In4N2PAs in R3m, #160 was studied in HISS, where its average DOS within approximately ±0.2 eV of the Fermi level equals 0.068 states/eV per atom.

Ag2Au in I4/mmm was studied in rSCAN (remark: doubtful: it includes the strain energy of another functional's geometry), where its E_form equals -0.05 eV atom⁻¹.

Within PBEsol, WRh7 intermetallic in Fm-3m, #225 is found to have a B_0 of 307 GPa.

cesium yttrium mercury bromide (CsYHgBr6) in P312, #149 (under 2 GPa pressure) was studied in r2SCAN, where its volume equals 35.7 Å³ per atom.